First-principles data

We ran HSE06 ΔSCF on r2SCAN+rVV10 geometries on a C atom (in C3H10HfNO2; bonded to 3 H and N) of the adsorbed product of the step O-Hf(NEtMe)2(OH)* + H2O → O-Hf(NEtMe)(OH)2* + HNEtMe (earlier: Hf(NEtMe)4 binds at O-H and loses NEtMe as HNEtMe, then H2O replaces the grafted group's NEtMe with OH, releasing HNEtMe) on α-cristobalite SiO₂(101) surface with 4.9 single silanol groups per nm² (adsorption density 0.61 nm⁻²) (remark: not checked against measurements; the product may have lower forms) and found that its carbon 1s core-level shift (CLS) from the C site with 3 H and one N as nearest neighbours in an isolated Hf(NEtMe)4 molecule is 0.51 eV.
We ran r2SCAN ΔSCF on r2SCAN+rVV10 geometries on a C atom (bonded to H, C and S, and to Si of the surface) of intact adsorbed thiophene on pristine NiSi(010) in the Pnma setting with b as the smallest lattice parameter (adsorption density 0.89 nm⁻²) (remark: not checked against measurements; the thin slab distorts; the surface is metastable, as it has a lower form) and found that its core-level C 1s binding-energy shift (relative to C bonded to H, C and S in gaseous thiophene, after adding the adsorbate-free surface's work function) is -1.15 eV, its initial-state part of the C 1s shift (relative to C bonded to H, C and S in gaseous thiophene, after adding the adsorbate-free surface's work function) is 1.51 eV and its final-state (screening) part of the C 1s shift (relative to C bonded to H, C and S in gaseous thiophene, after adding the adsorbate-free surface's work function) is -2.66 eV.
When a C atom (bonded to 3 H and Si; one of 3 alike) of intact adsorbed SiMe3(NMe2) on amorphous Al2O3 with 7.2 F per nm² (coverage 0.90 per nm²) is calculated with HSE06 ΔSCF on r2SCAN+rVV10 geometries (remark: not checked against measurements; one small patch, and a learned potential made the glass; the surface is metastable, as it has a lower form; a bond of the surface opens), the E_B(C 1s) − E_B(C 1s of C bonded to 3 H and one Si in SiMe3(NMe2) gas) is 1.00 eV.
We ran PBEsol ΔSCF on r2SCAN+rVV10 geometries on a C atom (in C3H9Si; bonded to 3 H and Si; one of 3 alike) of the adsorbed product of the step SiHMe3 → SiMe3* + H* on bare Ir(111) (coverage 0.98 per nm²) (remark: not checked against measurements; the product may have lower forms) and found that its core-level C 1s binding-energy shift (relative to C bonded to 3 H and Si in gaseous SiHMe3, after adding the adsorbate-free surface's work function) is -1.45 eV.
When a C atom (bonded to 3 H and In; C-In 2.18 Å) of intact adsorbed InMe3 on clean (1̄11)-oriented monoclinic HfO₂ surface (adsorption density 0.76 nm⁻²) is calculated with HSE06 ΔSCF on r2SCAN+rVV10 geometries (remark: not checked against measurements), the C 1s BE shift relative to C coordinated to 3 H and one In in trimethylindium (TMI) vapor is -0.61 eV.
We ran r2SCAN ΔSCF on r2SCAN+rVV10 geometries on a C atom (in C6H18N3Ti; bonded to 3 H and N; one of 6 alike) of the adsorbed product of the step Ti(NMe2)4 → Ti(NMe2)3* + NMe2* on Ru(0001), with a quarter layer of O in hcp hollows (2×2) (coverage 0.99 per nm²) (remark: not checked against measurements; the product may have lower forms; the hole is probably overscreened in this small cell; a charge-transfer final state, so the main line may lie higher) and found that its C 1s binding energy shift with respect to C bound to 3 H and one N in gas-phase TDMAT (work function of the adsorbate-free surface added) is 0.35 eV and its final-state (screening) part of the C 1s shift (relative to C bonded to 3 H and N in gaseous Ti(NMe2)4, after adding the adsorbate-free surface's work function) is -1.25 eV.
We ran HSE06 ΔSCF on a C atom (bonded to 1 C at 1.52 Å and 3 Si at 1.95 to 2.01 Å; 1.5 Å from the defect's centre; 1.3 Å into the 4H-SiC from the interface at the Si face (0001) of 4H-SiC) at a C dangling bond (backed by three C, a C on a Si site of the top layer) (charge +1; 1.2 Å into the 4H-SiC from the interface at the Si face (0001) of 4H-SiC) in a stack of SiO2 on the polar faces of 4H-SiC (model 4) (remark: atoms' shifts narrowly missed their lab check; one small model of the interface) and found that its defect-induced shift in the C 1s binding energy of the same atom is 1.02 eV.
When a C atom (in C2H6N; bonded to 3 H and N; one of 2 alike) of the adsorbed product of the step Hf(NMe2)4 → Hf(NMe2)3* + NMe2* on clean anatase TiO₂(101) (adsorption density 0.86 nm⁻²) is calculated with HSE06 ΔSCF on r2SCAN+rVV10 geometries (remark: not checked against measurements; the product may have lower forms), the C 1s ΔBE (ref.: C bound to 3 H and 1 N in gaseous Hf[N(CH3)2]4) is -0.49 eV.